Simulation summary

Rb4Si2GeCS2 in Cm, +2.4% uniaxial strain along [100]
functional: PBE
electron band mass: 0.25 m0